Computed values

We ran optB86b-vdW on r2SCAN geometries on vacancy-mediated migration of platinum in Mo3Al (Pm-3n, #223) (at a Mo lattice site with a paired Mo vacancy, rich limits bounded by the pure elements or by spontaneously forming vacancies, no competing compounds included) (remark: the same calculation in r2SCAN missed its lab check; an upper bound; diffusion in real samples may be far faster) and found that its E_a for diffusion, equilibrium c_v, Mo-rich is 5.54 eV and its E_a for diffusion, equilibrium c_v, Al-rich is 5.24 eV.